Q: What does TASK give for the (101) surface plane of Ni2Sc3Mg (space group P4/mmm) (9.1 Å slab)?
A: The electron work function is 3.19 eV.

Task: estimate the HSEsol+SOC result for the (110) surface plane of Al4Ru5Nb (space group P4/mmm) (8.6 Å slab).
Answer: electron work function 4.80 eV

Task: estimate the PBEsol result for a (100)-oriented slab of In3Ru (≈7 Å thick, In → Cd substitution at the outermost In sites).
Answer: electron work function 3.89 eV

Q: What does PBEsol give for the (100) surface plane of La5PSb4 (space group I4/mmm) (9.0 Å slab)?
A: The electron work function is 3.50 eV.